| Compound | Space group | System | Functional | Result |
|---|---|---|---|---|
| Co₂P₂Zr | P3̄m1 | +2% uniaxial deformation along [112̄0] | HSE06 hybrid DFT | softest optical mode frequency at q = 0 (negative if unstable) 175.1 cm-1 |
| As₂Ga₃P | Pmm2 | - | DFT (PBEsol) | softest optical mode frequency at q = 0 (negative if unstable) 58.81 cm-1; direction-averaged lattice contribution to the thermal conductivity at room temperature 29.20 W/(m K); lattice thermal conductivity (κ_xx + κ_yy + κ_zz)/3 at room temperature with one isotope per element 29.68 W/(m K) |
| BeCd4S5 | I-4 | at 2 GPa | DFT (PBEsol) | softest optical mode frequency at q = 0 (negative if unstable) 60.55 cm-1; ε_∞ (isotropic average) 6.207; long-wavelength refractive index n_∞ averaged over polarisation directions 2.491; n_e − n_o 0.010 |
| CoIn₅Lu | P4/mmm | - | MACE-MPA-0 (machine-learned potential) | softest optical mode frequency at q = 0 (negative if unstable) 64.73 cm-1 |
| HfTiZn | P4/nmm | - | HSE06 hybrid DFT | softest optical mode frequency at q = 0 (negative if unstable) 96.41 cm-1 |
| Mg2AlIn3O8 | R-3m | - | DFT (PBEsol) | softest optical mode frequency at q = 0 (negative if unstable) 84.75 cm-1; ε_∞ (isotropic average) 3.856; long-wavelength refractive index n_∞ averaged over polarisation directions 1.964; n_e − n_o -0.014 |
| Cu₂GeHgS₂Te₂ | C2 | (010) biaxial strain, ε = +2% | DFT (PBEsol) | softest optical mode frequency at q = 0 (negative if unstable) 41.25 cm-1 |
| Nb₂Ru | P3̄m1 | pressurized to 8 GPa | PET-OMAD-S (machine-learned potential) | softest optical mode frequency at q = 0 (negative if unstable) 163.5 cm-1 |
| MnAlSn | Pnma | +1.6% biaxial strain in the (001) plane, other dimensions held | r2SCAN meta-GGA | softest optical mode frequency at q = 0 (negative if unstable) 93.48 cm-1 |
| ordered Cs₀.₅Rb₀.₅ZnP | P3̄m1 | - | DFT (PBEsol) | softest optical mode frequency at q = 0 (negative if unstable) 47.27 cm-1 |
| CoNb₂ | I4/mcm | (110) biaxial strain, ε = +1.5% | HSE06 hybrid DFT | softest optical mode frequency at q = 0 (negative if unstable) 131.7 cm-1 |
| B19 IrMo | - | -3% uniaxial deformation along [001] | DFT (PBEsol) | softest optical mode frequency at q = 0 (negative if unstable) 98.19 cm-1 |
| GaPd₅Se | P4/mmm | - | DFT (PBEsol) | softest optical mode frequency at q = 0 (negative if unstable) 86.05 cm-1 |
| CGe₃Si₂Sn₂ | Amm2 | - | r2SCAN meta-GGA | softest optical mode frequency at q = 0 (negative if unstable) 50.37 cm-1 |
| EuNiZnAl2 | I4mm | - | DFT (PBEsol) | softest optical mode frequency at q = 0 (negative if unstable) 107.5 cm-1 |
| ordered LiBeP₀.₅As₀.₅ | P4mm | - | HSE06 hybrid DFT | softest optical mode frequency at q = 0 (negative if unstable) 155.2 cm-1 |
| NSc₂ | P6₃mc | ε_biax = +3.6% in the (112̄0) plane, all other strains zero | PET-MAD-S 1.6 (machine-learned potential) | softest optical mode frequency at q = 0 (negative if unstable) 52.56 cm-1 |
| Ag₅Al | P4/mmm | +1.5% uniaxial deformation along [100] | r2SCAN meta-GGA | softest optical mode frequency at q = 0 (negative if unstable) 56.69 cm-1 |
| TiMg | P4/nmm | - | r2SCAN meta-GGA | softest optical mode frequency at q = 0 (negative if unstable) 132.1 cm-1 |
| NbAuAl | P63/mmc | - | DFT (PBEsol) | softest optical mode frequency at q = 0 (negative if unstable) 70.39 cm-1 |
| ordered In₀.₂Al₀.₈N | R3̄m | pressurized to 8 GPa | DFT (PBEsol) | softest optical mode frequency at q = 0 (negative if unstable) 125.5 cm-1; direction-averaged lattice contribution to the thermal conductivity at room temperature 25.39 W/(m K); phonon thermal conductivity κ_ph in the plane normal to c at room temperature 30.38 W/(m K); c-axis component of the lattice thermal conductivity tensor at room temperature 15.42 W/(m K); lattice thermal conductivity (κ_xx + κ_yy + κ_zz)/3 at room temperature with one isotope per element 25.43 W/(m K) |
| ScYZn₄ | C2/m | using the YScAg₄ cell parameters | DFT (PBEsol) | softest optical mode frequency at q = 0 (negative if unstable) -49.22 cm-1 |
| AsBiCa₂K₂ | P4mm | ε_biax = +1.5% in the (001) plane, all other strains zero | DFT (PBEsol) | softest optical mode frequency at q = 0 (negative if unstable) 38.76 cm-1 |
| Cu₂I₆Te | R3̄ | - | r2SCAN+D3(BJ) | softest optical mode frequency at q = 0 (negative if unstable) 35.00 cm-1 |
| Ta5Fe | P4/mmm | +1.2% biaxial strain in the (100) plane | EAM (force field) | softest optical mode frequency at q = 0 (negative if unstable) 64.06 cm-1 |
| Pb6SnTe7 | R-3m | - | PET-MAD-S 1.6 (machine-learned potential) | softest optical mode frequency at q = 0 (negative if unstable) 21.99 cm-1 |
| AlS | P63/mmc | at 6 GPa | DFT-LDA | softest optical mode frequency at q = 0 (negative if unstable) 59.53 cm-1 |
| FeMnZn₄ | P4/mmm | +0.8% uniaxial deformation along [100] | r2SCAN meta-GGA | softest optical mode frequency at q = 0 (negative if unstable) 86.55 cm-1 |
| Ba₂O₆ScTa | I4/mmm | using the Ba₂YTaO₆ cell parameters | PET-MAD-S 1.6 (machine-learned potential) | softest optical mode frequency at q = 0 (negative if unstable) 73.84 cm-1 |
| AuCs₅O₂S | P4/mmm | - | r2SCAN meta-GGA | softest optical mode frequency at q = 0 (negative if unstable) 22.43 cm-1 |
| Cs3AuO | Pm-3m | - | DFT (PBEsol) | softest optical mode frequency at q = 0 (negative if unstable) -46.28 cm-1 |
| Li2PdO3 | C2/m | - | r2SCAN meta-GGA | softest optical mode frequency at q = 0 (negative if unstable) 186.3 cm-1; ε_∞ (isotropic average) 6.040; long-wavelength refractive index n_∞ averaged over polarisation directions 2.458 |